{"compound": "HfSiO4", "space_group": "I41/amd", "system": "vacancy of Hf, net spin 1 μB at charge -1 and 0 μB at charge -2", "method": "DD-r2SCAN", "remark": "one charge is never the lowest (negative U); such values missed their lab check", "0 K emission peak width (FWHM) for capture of a CBM electron by the -1 charge state [eV]": 0.65}
{"compound": "Si on C's site near the interface of SiO2 on the polar faces of 4H-SiC", "system": "5.8 Å into the 4H-SiC from interface 2, the C face, (000-1), of 4H-SiC against SiO2, at a site bonded to 4 Si", "method": "TASK", "remark": "one site in one model; shallow levels aren't counted", "stable charge state in the p-type limit (E_F at the top of the 4H-SiC valence band) [e]": 1, "lowest-formation-energy charge state at the 4H-SiC conduction band minimum [e]": 0.00}
{"compound": "MgO", "space_group": "Fm-3m", "system": "interstitial Al", "method": "r2SCAN with HSE06 band edges + a hydrogenic model with r2SCAN's band mass", "remark": "a lower state may be missing; the host's gap may be too narrow", "(0/+) CTL above the VBM [eV]": 6.49, "(0/+) CTL below the CBM [eV]": 0.05}
{"compound": "aqueous [WO(HO2)(H2O2)(O2)(OH)]", "system": "roughly pentagonal bipyramidal, singlet, ligand bound by 3 O and 2 OH, protonated at O and coordinated O ×2; ligand, in any protonation state: peroxide", "method": "B3LYP-D4/C-PCM with no outer waters", "oxygen–hydrogen bond length for the most positive hydrogen [Å]": 0.977, "ZPE correction [kJ mol⁻¹]": 180.2, "CN_W": 7}
{"compound": "Si", "space_group": "Fd-3m", "system": "V on Si's site at the 90° Shockley partial, Burgers vector 1/6⟨112⟩, line along ⟨110⟩, glide plane (111), core structure: glide set, with the double-period reconstruction, one defect per 15.4 Å of line", "method": "r²SCAN", "remark": "not checked against measurements", "(0/-1) transition level above the bulk valence band maximum for the defect at the dislocation core [eV]": 0.21, "Fermi level above the bulk VBM at which the defect in the bulk changes between charge states 0 and -1 [eV]": 0.10}
{"compound": "amorphous oxide with a metal composition of In:Ga:Zn = 1:2:1", "system": "O atom (bonded to 1 In and 3 Zn; 3.19 Å from the defect) at an O vacancy holding one H (charge +1; as H on metal; the missing O was bonded to 1 In, 1 Ga and 1 Zn; nearest metals Ga at 1.7 Å, Zn at 1.9 Å, In at 2.9 Å, Zn at 3.5 Å and Ga at 3.5 Å)", "method": "r²SCAN", "remark": "not checked against measurements; a learned potential made the glass; includes a lasting rearrangement of the glass; without the cell's charged background, about 0.2 eV higher per unit of positive charge; with the core hole its sign may differ", "ΔE_B(O 1s, initial state) with respect to the pristine-film O average [eV]": 0.09, "O 1s BE shift (initial state only, same atom, defective minus pristine) [eV]": 0.01}
{"compound": "Hf0.5Zr0.5O2:Ga (12.5 cat%) in the monoclinic P21/c phase with compensating V_O on 3.12% of sites", "system": "clamped to the polar phase's (111) plane at -2% biaxial strain, in its own lowest orientation, one quasi-random Hf14Zr14Ga4O62 cell", "method": "LDA", "remark": "not checked against measurements; the monoclinic phase is strongly distorted", "one third of the trace of the static dielectric tensor at fixed strain": 20.3, "ε_zz(0) at fixed strain, z along the film normal, long axis ≈55° and twofold axis ≈55° from z, z within its acute angle": 20.2, "orientationally averaged ε_∞": 5.01, "lowest principal clamped static permittivity ε^S": 16.5, "intermediate principal value of the clamped static dielectric tensor": 19.9, "largest principal static dielectric constant at fixed strain": 24.6}
{"compound": "RhZn", "space_group": "Pm-3m", "system": "(111) top surface, current along [10-1], single crystal with fully diffuse surfaces", "method": "r2SCAN + a Boltzmann size-effect model", "remark": "not checked against measurements; its bulk resistivity comes from a calculation that missed its lab check", "resistivity at 295 K for a film thickness of 5 nm [μΩ cm]": 10.6, "resistivity at 295 K for a film thickness of 10 nm [μΩ cm]": 7.71, "resistivity at 295 K for a film thickness of 20 nm [μΩ cm]": 6.08}
{"compound": "LaF3 surface with (0001) orientation", "system": "reaction La(OCH3)3* → La vacancy + La(OCH3)3(g) at a top La atom (originally bonded to 9 F), 1.33 nm² cell", "method": "ωB97M-V//r2SCAN+rVV10", "remark": "not checked against measurements", "energy required for desorption of the etch product [eV]": 6.81}
{"compound": "1,3-butadiene adsorbed on α-cristobalite SiO2(101) with 4.9 single silanols per nm²", "system": "coverage 0.61 per nm², intact", "method": "r2SCAN+rVV10", "net atoms-in-molecules (Bader) charge on the adsorbate [e]": 0.05, "VL shift upon adsorption [eV]": -0.24}
{"compound": "reaction Ru(Me-amd)(CO)* → Ru(CO)* + Me-amd* on Ru(0001) precovered with 9.8 O per nm²", "system": "1.02 nm² cell, Me-amd: N,N'-dimethylacetamidinate", "method": "harmonic transition-state theory on r2SCAN+rVV10//rev-vdW-DF2", "remark": "the same calculation in rev-vdW-DF2 missed its lab check on clean surfaces' barriers; DFT didn't follow the whole path", "log10 of the rate constant of the forward reaction in s⁻¹ at 200 °C": -0.3, "log10 of the rate constant of the forward reaction in s⁻¹ at 300 °C": 1.6, "log10 of the rate constant of the forward reaction in s⁻¹ at 400 °C": 2.9, "log10 of the reverse rate constant in s⁻¹ at 300 °C, per site at unit coverages": 3.2}
{"compound": "CuAl", "space_group": "C2/m", "system": "Ti on Cu's site, the 4i Cu site whose nearest neighbor is Al at 2.38 Å, cell with β = 125°", "method": "r2SCAN + defect scattering theory", "remark": "not checked against measurements", "Δρ_0,avg/c in the dilute limit [μΩ cm per at.%]": 36.2, "dρ_0,a/dc (c → 0) [μΩ cm per at.%]": 43.6, "specific residual resistivity along the b axis (dilute limit) [μΩ cm per at.%]": 32.5, "dilute-limit defect resistivity per at.% for current along c [μΩ cm per at.%]": 34.3}
{"compound": "amorphous organosilicate dielectric (SiCOH) averaging 0.33 methyl groups per silicon atom (simulated as Si30C10O55H30)", "system": "reaction Si-O + HCl → Si-Cl + H-O of one molecule with one Si-O bond, at one 1.62 Å bond picked as typical, with the attacked Si bonded to 4 O, and the leaving O to 2 Si at an angle of 132° to the bond, with the molecule beside it, before it reacts", "method": "r2SCAN+rVV10", "remark": "the glass is a bond-switching model", "separation between the Si under attack and the departing O [Å]": 1.62, "Si···Cl separation of the attacked centre and the guest molecule's Cl [Å]": 4.17, "d(Cl_molecule–H_transferred) [Å]": 1.30, "distance between the leaving O and the transferred H [Å]": 3.09}
{"compound": "the reaction Rh(CH2CHCH2)3* → Rh(CH2CHCH2)2(CH2CHCH)* + H* on Rh(111) precovered with 5.1 H per nm²", "system": "1.57 nm² cell", "method": "harmonic transition-state theory on rev-vdW-DF2", "remark": "this method missed its lab check on clean surfaces' barriers; may be too fast, as any rise to the separated fragments isn't counted", "log10 of the rate constant of the forward reaction in s⁻¹ at 200 °C": 8.7, "log10 of the rate constant of the forward reaction in s⁻¹ at 300 °C": 9.4, "log10 of the rate constant of the forward reaction in s⁻¹ at 400 °C": 9.9}
{"compound": "gaseous Ni(CO)(PMe3)", "system": "name: carbonyl(trimethylphosphine)nickel", "method": "B2GP-PLYP-D3(BJ)//ωB97X-D3(BJ)", "remark": "not checked against measurements; the double hybrid and the other functionals disagree", "vertical IP [eV]": 7.77, "adiabatic IE [eV]": 7.60}
{"compound": "clean TiN(100) surface", "system": "C atom (in C3H8N; bonded to 3 H and N) of the adsorbed product of the step Hf(NEtMe)4 → Hf(NEtMe)3* + NEtMe*, coverage 0.86 per nm²", "method": "RPBE ΔSCF on r2SCAN+rVV10 geometries", "remark": "not checked against measurements; the product may have lower forms; the hole is probably overscreened in this small cell", "core-level C 1s binding-energy shift (relative to C bonded to 3 H and N in gaseous Hf(NEtMe)4, after adding the adsorbate-free surface's work function) [eV]": -1.85}
{"compound": "AlN(10-10), with one OH on each top Al and one H on each top N", "system": "reaction O-H* + Hf(NMe2)4 → O-Hf(NMe2)3* + HNMe2 (first ligand exchange), 0.93 nm² cell", "method": "rev-vdW-DF2//r2SCAN+rVV10", "remark": "r2SCAN+rVV10 missed its lab check on barriers; no saddle was found; the barrier from the intact adsorbed state is unknown", "ΔE‡_overall, largest rise from any state to a subsequent one, desorption step included [eV]": 1.03}
{"compound": "bilayer of α-In2Se3-type Ga2S3 (fourfold side down) sliding from AbBcA BcCaB to AbBcA CaAbC stacking", "system": "sites lettered from the bottom, anions in capitals", "method": "rev-vdW-DF2", "remark": "not checked against measurements; sensitive to the choice of valence shells; a change to the β form may be easier than sliding", "sliding barrier (out of AbBcA BcCaB stacking) [meV per unit cell]": 17.65, "sliding barrier per area (out of AbBcA BcCaB stacking) [meV/Å²]": 1.558, "sliding barrier (out of AbBcA CaAbC stacking) [meV per unit cell]": 12.31}
{"compound": "bare RuAl(110)", "system": "Cl atom (in Cl4Ta; bonded to Ta, and to 2 Ru of the surface) of reacted TaCl5 (split into Cl4Ta (on Al and Ru) and Cl (on Al and Ru)), coverage 1.00 per nm²", "method": "r2SCAN ΔSCF on r2SCAN+rVV10 geometries", "remark": "not checked against measurements; other products may be lower", "Cl 2p3/2 binding energy plus the adsorbate-free surface's work function, minus the mean 2p3/2 binding energy of the inequivalent Cl atoms bonded to Ta in gaseous TaCl5 [eV]": -2.51, "initial-state part of the Cl 2p3/2 shift (relative to Cl bonded to Ta in gaseous TaCl5, the mean over its unlike such atoms, after adding the adsorbate-free surface's work function) [eV]": 0.07, "final-state (screening) part of the Cl 2p3/2 shift (relative to Cl bonded to Ta in gaseous TaCl5, the mean over its unlike such atoms, after adding the adsorbate-free surface's work function) [eV]": -2.58}
{"compound": "gas-phase dissociative ionization e⁻ + MoCl2(NCMe) → MoCl2⁺ + MeCN + 2 e⁻", "system": "NCMe: acetonitrile", "method": "B2GP-PLYP-D3(BJ)//ωB97X-D3(BJ)", "remark": "not checked against measurements", "minimum energy thermochemically required for the reaction at 0 K [eV]": 10.42}
{"compound": "m-HfO2", "system": "point defect Si_Hf, charge +1, spin 1/2, about C1 symmetry, nucleus: O with 3 Hf at 2.04 to 2.14 Å, 2.71 Å from the atom with the most spin", "method": "r2SCAN on HSE06 geometries", "e²qQ/h for ¹⁷O [MHz]": 0.39, "Voronoi spin population of the atom [electrons]": 0.039}
{"compound": "an isolated pair of neutral Zr and Hg atoms", "system": "lowest electronic state found, the interaction energy over the bare nuclei's repulsion", "method": "scalar-relativistic r2SCAN", "remark": "not checked against measurements; r2SCAN's free Zr atom has a configuration that isn't the lowest in CCSD(T)", "Coulomb screening factor for atoms 1.8 Å apart": 0.000409, "Coulomb screening factor for atoms 2 Å apart": 0.000195, "Coulomb screening factor for atoms 2.2 Å apart": 7.67e-05, "Coulomb screening factor for atoms 2.4 Å apart": 1.38e-05, "Coulomb screening factor for atoms 2.6 Å apart": -1.73e-05, "Coulomb screening factor for atoms 2.8 Å apart": -3.01e-05}
{"compound": "N on O's site in amorphous In-Zn oxide (In:Zn = 5:1)", "system": "at an O site originally bonded to Zn at 1.97 Å, Zn at 2.01 Å, In at 2.16 Å, In at 2.18 Å, Fermi level at the conduction band minimum, against ½N2 and ½O2", "method": "r²SCAN", "remark": "a learned potential made the glass; not checked against measurements, and a related check on crystals missed; one site in one model; in a larger cell the conduction band may take its electrons", "defect formation energy, q = +1 [eV]": 5.14}
{"compound": "monoclinic (P21/c) ZrO2 with Al on 6.25% of the cation sites and compensating vacancies on 1.56% of the O sites", "system": "clamped to the polar phase's (001) plane at 0% biaxial strain, in its own lowest orientation, one quasi-random Zr30Al2O63 cell", "method": "LDA", "remark": "not checked against measurements", "shortest pseudocubic lattice parameter [Å]": 5.000, "intermediate axis length of the pseudocubic unit cell [Å]": 5.190, "longest pseudocubic lattice parameter [Å]": 5.233}